Calculated properties

We ran r2SCAN+U on Co$_2$O(PO$_4$) [P4$_1$22] and found that its density is 4.36 g/cm³ and its energy above competing phases is 29 meV/atom.

When Au$_2$SbI [P-1] is calculated with r2SCAN+rVV10, the density is 9.94 g/cm³, the energy above competing phases is 60 meV/atom, the cohesive energy is 3.05 eV/atom and the states at Fermi level is 0.24 per eV per atom.

When Ni2WO4(O2) [Pc] is calculated with r2SCAN+U, the density is 7.16 g/cm³.

When FeGa$_3$O$_6$ [R3m] is calculated with r2SCAN+rVV10, the density is 5.60 g/cm³, the energy above competing phases is 149 meV/atom and the cohesive energy is 5.01 eV/atom.

We ran r²SCAN on MnRuGa [I-4m2] and found that its density is 7.60 g/cm³, its energy above competing phases is 350 meV/atom, its cohesive energy is 4.10 eV/atom and its states at Fermi level is 0.36 per eV per atom.

When Nb$_2$VS$_4$ [P-31m] is calculated with r2SCAN+rVV10, the density is 5.10 g/cm³, the energy above competing phases is 11 meV/atom and the cohesive energy is 5.78 eV/atom.

When AlB$_8$ [P-1] (NM calculation) is calculated with r²SCAN, the density is 2.63 g/cm³, the cohesive energy is 5.89 eV/atom and the states at Fermi level is 0.038 per eV per atom.

We ran r2SCAN+rVV10 on Zn$_2$TiTe$_4$ [Pnnm] and found that its density is 5.95 g/cm³, its energy above competing phases is 96 meV/atom, its cohesive energy is 3.18 eV/atom and its states at Fermi level is 0.14 per eV per atom.

When CuCrF8 [I4/m] is calculated with r2SCAN+D4, the density is 3.30 g/cm³ and the energy above competing phases is 21 meV/atom.

When HfGeF8 [C2/c] is calculated with r2SCAN+rVV10, the density is 5.71 g/cm³, the energy above competing phases is 69 meV/atom and the cohesive energy is 5.06 eV/atom.

When Cu$_5$Te$_2$F [I-4c2] is calculated with r2SCAN+rVV10, the density is 7.22 g/cm³, the energy above competing phases is 145 meV/atom, the cohesive energy is 3.57 eV/atom and the states at Fermi level is 0.00 per eV per atom.

We ran r²SCAN on KAlSi [P4/nmm] and found that its density is 2.10 g/cm³, its energy above competing phases is -60 meV/atom, its cohesive energy is 3.19 eV/atom and its states at Fermi level is 0.15 per eV per atom.

We ran r2SCAN+rVV10 on AlBSF$_4$ [P2$_1$/c] and found that its density is 2.87 g/cm³, its energy above competing phases is 121 meV/atom and its cohesive energy is 5.19 eV/atom.

When Cu3VS3 [P2] is calculated with r2SCAN+rVV10, the density is 4.74 g/cm³, the energy above competing phases is 85 meV/atom, the cohesive energy is 4.37 eV/atom and the states at Fermi level is 0.13 per eV per atom.

When SrLaNiCoO$_6$ [I-4] is calculated with r²SCAN, the density is 6.56 g/cm³, the energy above competing phases is 48 meV/atom and the cohesive energy is 5.43 eV/atom.

Measurements on InSb (F-43m) find a density of 5.76 g/cm³ (single crystal) and a cohesive energy of 128 kcal/mol (zincblende). We ran r2SCAN+rVV10 on indium antimonide and found that its density is 5.67 g/cm³, its energy above competing phases is -183 meV/atom and its cohesive energy is 2.92 eV/atom.

We ran r2SCAN+rVV10 on AuGeSe$_3$ [P2$_1$/c] and found that its density is 6.78 g/cm³, its energy above competing phases is 82 meV/atom and its cohesive energy is 3.33 eV/atom.

When InGa2AlO6 [Pmma] is calculated with r²SCAN, the density is 5.98 g/cm³, the energy above competing phases is 60 meV/atom and the cohesive energy is 5.15 eV/atom.

When MnCoPtSi [F-43m] is calculated with r²SCAN, the density is 10.75 g/cm³, the cohesive energy is 5.09 eV/atom and the states at Fermi level is 0.152 per eV per atom.

We ran r²SCAN on Au2TaF3 [P21/m] and found that its density is 10.24 g/cm³, its energy above competing phases is 56 meV/atom, its cohesive energy is 4.95 eV/atom and its states at Fermi level is 0.13 per eV per atom.

Experiment gives Nb (Im-3m) a density of 8.6 g/cm³ (wire). Experiment gives Nb (bcc, Im-3m) a cohesive energy of 173 kcal/mol (heat of sublimation). When hcp niobium [P6$_3$/mmc] (NM calculation) is calculated with r²SCAN, the density is 8.31 g/cm³, the cohesive energy is 6.12 eV/atom and the states at Fermi level is 1.336 per eV per atom.

We ran r2SCAN+rVV10 on Nb2S5 [P21/m] and found that its density is 4.08 g/cm³, its energy above competing phases is 29 meV/atom, its cohesive energy is 5.18 eV/atom and its states at Fermi level is 0.31 per eV per atom.

We ran r2SCAN+D4 on W$_2$O$_5$I$_2$ [C2/c] and found that its density is 6.43 g/cm³ and its energy above competing phases is 16 meV/atom.

When Li$_3$Mg$_2$Ni$_2$RuO$_8$ [Fmm2] is calculated with r2SCAN+U, the density is 4.76 g/cm³.